First-principles data

crystal	space group	case	theory	remark	result
ordered Hg₀.₂₅Zn₀.₇₅Te	R3m, rhombohedral	-	r2SCAN	-	lattice parameter a 4.398 Å; lattice parameter c 43.28 Å
Al₂Na₂SSe₃	C2, monoclinic	Sb-on-S substitution, 1 out of 6	PBEsol	-	substitution energy 3.26 eV
Cu₃MgSr₂As₄	P4̄m2, tetragonal	neutral As-site vacancy (site 1 of 3), 40-atom supercell	MS1	-	N(E) within ~0.4 eV of E_F 0.155 states/eV per atom
(100)-oriented W₄Ta surface	I4/m, tetragonal	7.1 Å thick	EAM (force field)	-	E_surf 2.78 J/m2
B2 InLa	-	-	PBEsol	-	ν_H 0.325
MnCr2GeSe6	R3	-	optPBE-vdW	-	N(E) within ~0.4 eV of E_F 0.369 states/eV per atom; degree of spin polarisation around E_F 50.75 %; largest local magnetic moment (spin contribution) 3.552 Bohr magnetons
Bi₂LiK₂RbCs₂	R3m, rhombohedral	-	HSE06	-	theoretical band gap E_g 0.80 eV
ZrCuAl	P-62m	-	r2SCAN	-	N(E) within ~0.2 eV of E_F 0.369 states/eV per atom
Na4SiCN4	C2/m	-	PBEsol	-	D_calc 2.193 g/cc; average nearest-neighbor distance 1.808 Å; lattice parameter a 11.43 Å; b 4.995 Å; lattice parameter c 5.022 Å; angle β between the conventional lattice vectors a and c 96.32 °
(100)-oriented GaAg₂SrS₄ surface	I4̄2m, tetragonal	16.8 Å thick	HSE06	doubtful: it includes the strain energy of another functional's geometry	E_surf 0.37 J/m2
InRh₃Mg₃	R3̄m, rhombohedral	Cu-on-Rh substitution, 1 out of 12	HSE06	-	substitution energy 1.08 eV
Ru₃Ta₅	P4/mmm, tetragonal	Sc-on-Ta substitution (site 3 of 3), 1 out of 20	r2SCAN	-	substitution energy -0.76 eV
Al₂Cu₃CoTi₂	Pm, monoclinic	neutral Co antisite on the Cu site (next to 3 Al, 2 Co, 2 Cu and 2 Ti), 32-atom simulation cell, with respect to the elemental phases	HSE06	doubtful: it includes the strain energy of another functional's geometry	defect formation energy 0.40 eV
Sn₄GeSi₉	Cm, monoclinic	neutral Si-site vacancy (site 8 of 9), 42-atom simulation cell, with respect to the elemental phases	HSE06	doubtful: it includes the strain energy of another functional's geometry	defect formation energy 1.75 eV
(100)-oriented AuNi₂Zr₂ surface	P4/mbm, tetragonal	10.4 Å thick	HSE06	-	theoretical band gap E_g 0.00 eV
rutile-type silicon dioxide	-	Cd-on-Si substitution, 1 out of 16	LDA	doubtful: it includes the strain energy of another functional's geometry	substitution energy 10.90 eV
Ta2Nb5	C2/m	neutral Nb vacancy (next to 5 Nb and 3 Ta), 28-atom cell, Nb-rich	HSE06	doubtful: it includes the strain energy of another functional's geometry	defect formation energy 3.08 eV
Y₃LaCa₄Te₇S	Cm, monoclinic	pair in the far arrangement	rev-vdW-DF2	-	N(E) within ~0.4 eV of E_F 0.427 states/eV per atom
ScTeSe	Cmcm	(010) surface, 21.7 Å film	r2SCAN	-	average nearest-neighbor distance 2.773 Å; extent of the slab's atomic coordinates along the surface normal 21.04 Å; min. internuclear distance 2.649 Å
(100)-oriented PtIrTiMg surface	I4̄m2, tetragonal	8.3 Å thick	r2SCAN+SOC	doubtful: it includes the strain energy of another functional's geometry	E_surf 2.11 J/m2
LaTe₂S	Cmcm, orthorhombic	isolated sheet, 1-layer	rVV10	doubtful	E_vac − E_F 4.98 eV
Ni₄Ti₃Si₄	C2/m, monoclinic	-	r2SCAN	-	theoretical energy gap between occupied and unoccupied states 0.000 eV
gallium monosulfide (GaS)	R3̄m, rhombohedral	Ni-on-Ga substitution, 1 out of 14	HSE06	-	theoretical energy gap between occupied and unoccupied states 0.955 eV; net spin magnetisation per cell 1 Bohr magnetons; largest local magnetic moment (spin contribution) 1.018 Bohr magnetons
Al₂Fe₅MnNb₄	Amm2, orthorhombic	-	r2SCAN	-	ν_H 0.246; longitudinal wave velocity of the polycrystalline aggregate 6.562 km s⁻¹; S-wave velocity of the polycrystalline material 3.809 km s⁻¹; Debye temperature from elastic constants 524.3 K